Calculated properties

- gaseous GeMe(OMe)3, name: trimethoxy(methyl)germane: G0W0@ωB97X-D3(BJ)//ωB97X-D3(BJ) binding energy of occupied level 1 (counted from the highest, with levels of like energy grouped) 10.5 eV, binding energy of occupied level 2 (counted from the highest, with levels of like energy grouped) 10.6 eV, binding energy of occupied level 3 (counted from the highest, with levels of like energy grouped) 11.3 eV, binding energy of occupied level 4 (counted from the highest, with levels of like energy grouped) 12.1 eV, binding energy of occupied level 5 (counted from the highest, with levels of like energy grouped) 12.9 eV, binding energy of occupied level 6 (counted from the highest, with levels of like energy grouped) 14.5 eV
- gaseous B(OEt)2, name: diethoxoboron: G0W0@ωB97X-D3(BJ)//ωB97X-D3(BJ) (remark: not checked against measurements) binding energy of occupied level 1 (counted from the highest, with levels of like energy grouped) 8.0 eV, binding energy of occupied level 2 (counted from the highest, with levels of like energy grouped) 10.9 eV, binding energy of occupied level 3 (counted from the highest, with levels of like energy grouped) 12.1 eV, binding energy of occupied level 4 (counted from the highest, with levels of like energy grouped) 12.2 eV, binding energy of occupied level 5 (counted from the highest, with levels of like energy grouped) 12.3 eV, binding energy of occupied level 6 (counted from the highest, with levels of like energy grouped) 13.5 eV
- gaseous CrF2, name: chromium difluoride: G0W0@ωB97X-D3(BJ)//ωB97X-D3(BJ) (remark: not checked against measurements) binding energy of occupied level 1 (counted from the highest, with levels of like energy grouped) 10.0 eV, binding energy of occupied level 2 (counted from the highest, with levels of like energy grouped) 10.5 eV, binding energy of occupied level 3 (counted from the highest, with levels of like energy grouped) 11.6 eV, binding energy of occupied level 4 (counted from the highest, with levels of like energy grouped) 14.2 eV, binding energy of occupied level 5 (counted from the highest, with levels of like energy grouped) 14.4 eV, binding energy of occupied level 6 (counted from the highest, with levels of like energy grouped) 14.8 eV
- gaseous NiH(dmamp), name: (1-dimethylamino-2-methyl-2-propoxo)hydridonickel: G0W0@ωB97X-D3(BJ)//ωB97X-D3(BJ) (remark: not checked against measurements) binding energy of occupied level 1 (counted from the highest, with levels of like energy grouped) 8.7 eV, binding energy of occupied level 2 (counted from the highest, with levels of like energy grouped) 9.1 eV, binding energy of occupied level 3 (counted from the highest, with levels of like energy grouped) 9.1 eV, binding energy of occupied level 4 (counted from the highest, with levels of like energy grouped) 9.3 eV, binding energy of occupied level 5 (counted from the highest, with levels of like energy grouped) 9.4 eV, binding energy of occupied level 6 (counted from the highest, with levels of like energy grouped) 9.5 eV